DFT results

Within rSCAN, orthorhombic BaNbO6SrTi (Pmmm, No. 47) is found to have a density of states N(E) averaged over approximately EF ± 0.4 eV of 0.222 states/eV per atom. A 2D form of 1T-SSeSn (4-layer-thick film) was studied in PBE+D3(BJ), where its nearest-neighbor distance averaged over all atoms equals 2.642 angstrom, its vertical distance between the top and bottom atoms equals 20.91 angstrom and its average layer spacing d_avg equals 5.944 angstrom.